Computed values

Compound & Space group & Method & Result \\
\hline
ordered Sr0.5Ca0.5PdIn2 & Amm2 & r²SCAN & average Bader volume of Sr 19.2 Å^3; average Bader volume of Ca 15.0 Å^3; average Bader volume of Pd 24.6 Å^3; average Bader volume of In 26.4 Å^3 \\
Pd3Cu & Imm2 & r²SCAN & average Bader volume of Pd 15.1 Å^3; average Bader volume of Cu 11.4 Å^3 \\
Ta2PtTe7 & C2/m & r2SCAN+rVV10 & average Bader volume of Pt 20.3 Å^3; average Bader volume of Ta 15.0 Å^3; average Bader volume of Te 32.4 Å^3 \\
Ni7ZnSb2As2 & I4/mmm & r²SCAN & average Bader volume of Ni 12.3 Å^3; average Bader volume of Zn 10.8 Å^3; average Bader volume of Sb 22.2 Å^3; average Bader volume of As 20.2 Å^3 \\
RhAu3Zn4 & P4/mmm & r²SCAN & average Bader volume of Rh 16.6 Å^3; average Bader volume of Au 19.7 Å^3; average Bader volume of Zn 11.1 Å^3 \\
BiCmS3 & Pnma & r²SCAN & average Bader volume of Bi 22.6 Å^3; mean atomic basin volume of curium from Bader analysis 19.5 Å^3; average Bader volume of S 26.5 Å^3 \\
Rb2CeCl8 & C2/m & r2SCAN+rVV10 & average Bader volume of Rb 29.1 Å^3; average Bader volume of Ce 17.7 Å^3; average Bader volume of Cl 33.7 Å^3 \\
CaCoGa6 & P4/mmm & r²SCAN & average Bader volume of Ca 14.3 Å^3; average Bader volume of Co 14.4 Å^3; average Bader volume of Ga 18.6 Å^3 \\
MgNiFeO(PO4)2 & Pnma & r2SCAN+U & average Bader volume of Mg 5.5 Å^3; average Bader volume of Ni 8.2 Å^3; average Bader volume of Fe 7.4 Å^3; average Bader volume of P 2.7 Å^3; average Bader volume of O 14.2 Å^3 \\
MoOI2 & C2/m & r2SCAN+U+rVV10 & average Bader volume of Mo 14.0 Å^3; average Bader volume of O 14.5 Å^3; average Bader volume of I 39.8 Å^3 \\
CaPb4Te5 & I4/mmm & r2SCAN+rVV10 & average Bader volume of Ca 15.3 Å^3; average Bader volume of Pb 27.5 Å^3; average Bader volume of Te 42.7 Å^3 \\
PrAuIn & P-62m & r²SCAN & average Bader volume of Pr 21.6 Å^3; average Bader volume of Au 28.7 Å^3; average Bader volume of In 24.0 Å^3 \\